Computed values

crystal  symmetry  theory  result
Mo$_4$W$_5$Ta  P4/mmm  PET-OMAD-S (machine-learned potential)  G$_H$ 103.2 GPa; Hill Young's modulus E$_H$ 274.5 GPa; elastic stiffness constant C$_{11}$ 424.9 GPa; elastic stiffness constant C$_{12}$ 193.8 GPa; elastic stiffness constant C$_{13}$ 192.4 GPa; elastic stiffness constant C$_{33}$ 419.5 GPa
CuLiPd$_2$Sr$_4$As$_4$  Imm2  PET-OMat-S (machine-learned potential)  G$_H$ 27.82 GPa; Hill Young's modulus E$_H$ 71.15 GPa; Γ-point frequency of the computational cell's topmost phonon branch 410.6 cm-1; enthalpy of mixing ΔH$_{mix}$ from the P-6m2 end members Sr$_2$PdCuAs$_2$ and Sr$_2$PdLiAs$_2$ 0.254 meV per atom; ν$_H$ 0.279; polycrystalline P-wave velocity 4.090 km s⁻¹
Sc$_4$TeS$_3$Se  P-1  MACE-MPA-0 (machine-learned potential)  G$_H$ 39.54 GPa; Hill Young's modulus E$_H$ 97.06 GPa; Γ-point frequency of the computational cell's topmost phonon branch 290.2 cm-1; enthalpy of mixing ΔH$_{mix}$ from the C2/m end members Sc$_4$Te$_4$Se and Sc$_4$S$_4$Se 11.19 meV per atom; ν$_H$ 0.227; polycrystalline P-wave velocity 5.211 km s⁻¹
GaZnPt$_{12}$Ti$_2$  I4/mmm  SevenNet-l3i5 (machine-learned potential)  G$_H$ 61.33 GPa; Hill Young's modulus E$_H$ 168.0 GPa; Γ-point frequency of the computational cell's topmost phonon branch 230.7 cm-1; enthalpy of mixing ΔH$_{mix}$ from the P4/mmm end members TiPt$_6$Ga and TiPt$_6$Zn -2.531 meV per atom; ν$_H$ 0.370; polycrystalline P-wave velocity 4.131 km s⁻¹